Computed values

When InGaAlPTe3 (Cm, no. 8) is calculated with HSE06 hybrid DFT, the volume is 30 Å³ per atom.

We ran r²SCAN+D4 on CaMgS2 (P4/mmm, no. 123) and found that its volume is 20 Å³ per atom.

When ordered Ba0.75Ca0.25Se (Cmmm, no. 65) is calculated with SCAN+rVV10, the volume is 34 Å³ per atom.

We ran r²SCAN+SOC on V4C3 (Cmmm) and found that its volume is 10 Å³ per atom.